Simulation summary

formula; space group; method; result
Cu8 Mg3 Sn1; R3m; r2SCAN; "mean Bader basin volume V_Bader of Mg 6.1 Å3; mean Bader basin volume V_Bader of Cu 16.1 Å3; mean Bader basin volume V_Bader of Sn 22.6 Å3"
Ca1 Hf2 N6 Zr3; C2/m; r2SCAN; "Fermi-level DOS including spin-orbit effects 0.21 per eV per atom; cohesive energy including spin-orbit coupling 6.83 eV/atom"